DFT results

When interstitial Mo in 4H-SiC (P63mc) (4H polytype, charge +1, spin 1/2, about C3v symmetry, nucleus: Si with 4 C at 1.83 to 1.88 Å, 3.99 Å from the atom with the most spin, mean of 3 alike) is calculated with DD-PBE0 on HSE06 geometries (remark: the isotropic part lacks core polarization), the Fermi-contact hyperfine coupling a for silicon-29 is 3.29 MHz and the b(²⁹Si) (A∥ = a + 2b) is -0.28 MHz.
We ran PBEsol on HSE06 geometries on the Ga(Si)–Se(Si) center in c-Si (charge 0, spin 1/2, about C3v symmetry, nucleus: Si with 4 Si at 2.35 to 2.36 Å, 3.86 Å from the atom with the most spin, mean of 3 alike) (remark: probably depends on the cell's size; the isotropic part lacks core polarization) and found that its Fermi-contact hyperfine coupling a for silicon-29 is -8.12 MHz and its b(²⁹Si) (A∥ = a + 2b) is -0.59 MHz.